Computed values

With DFT (r2SCAN), we obtain for cubic zirconium oxide a density of 6.209 g/cm³, a mean distance to the nearest neighbour of 2.204 Å, a lattice constant a of 5.089 Å and a mean distance from the Zr site to its 8 nearest neighbours of 2.204 Å. Experimentally, it has a density of 5.89 g/cm³ (cubic, single crystal) and a = 5.08 Å (fluorite).

With PBEsol+DMFT, we obtain for RuPdP in F-43m a largest lasting moment of a d shell in the paramagnet of 0.064 μB, a largest instantaneous moment of a d shell of 1.478 μB and a mass enhancement of the quasiparticles of 1.134.

Calculations on S3Se2TeZn6 in P3m1 with r2SCAN+rVV10 yield an electron effective mass of 0.16 electron masses.

Calculations on Br6InLi2Rb in R-3 with r2SCAN+D3(BJ)-ATM yield a formation energy of -1.68 eV per atom.